With r2SCAN+rVV10, we obtain for SiMe3(NMe2) adsorbed on InP(100)-(2×2), ending in P dimers with one H each (coverage 0.72 per nm², intact) a shortest nonbonded N···H distance between adsorbate N and surface H of 2.04 angstrom.